DFT results

BeSe (space group #129), uniaxial strain ∥ [100]: +0.5%
functional: LDA
lowest optical phonon at the zone centre (negative if imaginary): 130.9 cm⁻¹

Cu$_2$CdSiSeTe$_3$ (space group #8)
functional: PBEsol
lowest optical phonon at the zone centre (negative if imaginary): 42.12 cm⁻¹